Computed values

YSiTe3, neutral point defect V(Y) in a sheet, supercell of 40 atoms by DFT-HSE06 → ionization potential 5.89 eV
YCuS2 (P2_12_12_1), (0 0 1) surface, 18.5 Å thin film by DFT-PBEsol → ionization potential 5.49 eV
MgCdSTe (R3m), (11-20) surface, 10.8 Å thin film by r2SCAN+D3(BJ)-ATM → ionization potential 5.56 eV
NaSr3Sb2H (Immm), (010) surface, 12.2 Å film by DFT-r2SCAN → ionization potential 2.50 eV
RhPoBr (C2/m), two-dimensional crystal, thickness of 3 layers by optB88-vdW → ionization potential 4.97 eV
NaTlO2 (I41/amd), (101) surface, 8.5 Å film by DFT-PBEsol → ionization potential 4.76 eV
YAsS4 (P-1), two-dimensional crystal, number of layers: 1 by r2SCAN+D3(BJ) → ionization potential 6.98 eV
NaLi2AgI4 (I-42m), (1 0 0) surface, 13.2 Å thin film by DFT-r2SCAN → ionization potential 6.19 eV
beryllium hydride (I-42d), (1 1 0) surface, 8.3 Å thin film by r2SCAN+rVV10 → ionization potential 7.86 eV
Ga2SSeTe (Cc), (0 1 0) surface, 10.3 Å thin film by DFT-PBEsol → ionization potential 5.23 eV
BaNb2O6 (Pbam), (100) surface, 12.1 Å film by DFT-r2SCAN → ionization potential 6.12 eV
CdZnS2 (Pmc2_1), (1 1 0) surface, 3.4 Å thin film by DFT-r2SCAN → ionization potential 6.07 eV
K2SCl6 (C2/m), (1 1 0) surface, 11.1 Å thin film by DFT-HSE06 → ionization potential 6.78 eV
Pd2GeO6, neutral O vacancy (next to 1 Ge and 2 Pd) in a sheet, 27-atom cell by LAK (remark: doubtful) → ionization potential 7.59 eV
LiAlP2S6, sheet by optB88-vdW → ionization potential 6.44 eV
CoTiRhSe4 (Cm), (0 1 0) surface, 7.0 Å thin film by DFT-HSE06 → ionization potential 5.56 eV